{"compound": "tetragonal rutile SnO2", "system": "Ir_{Sn}, q = +1, S = 1, near-D2h (mmm) point group", "method": "DD-PBE0 on HSE06 geometries", "summed spin population Σρ(Ir) [electrons]": 1.22, "summed spin population Σρ(O) [electrons]": 0.78, "summed spin population Σρ(Sn) [electrons]": 0.00}